crystal & theory & remark & result \\
\hline
dissociation of adsorbed MoH into adsorbed Mo and H on Si-terminated Mo5Si3(110) & rev-vdW-DF2 & this method missed its lab check; the saddle has no imaginary mode on a rigid slab; DFT didn't follow the whole path; the top lies below the separated reactants or products & activation barrier relative to the adsorbed reactant 0.02 eV \\
CHC(C)O(ads) → CCO(ads) + CH(ads) on Ir(211) & r²SCAN+rVV10//rev-vdW-DF2 & the same calculation in rev-vdW-DF2 missed its lab check & activation barrier relative to the adsorbed reactant 0.97 eV \\
elementary step CHCC* + * → CH* + C2* on Al-terminated RuAl(100) & r²SCAN+rVV10//rev-vdW-DF2 & the same calculation in rev-vdW-DF2 missed its lab check & activation barrier relative to the adsorbed reactant 1.86 eV \\
the reaction NHNH* → 2 NH* on Rh(111) & r²SCAN+rVV10//rev-vdW-DF2 & the same calculation in rev-vdW-DF2 missed its lab check; the slab's lower magnetic state isn't used & activation barrier relative to the adsorbed reactant 0.79 eV; apparent activation energy relative to the gas-phase reactant -1.47 eV \\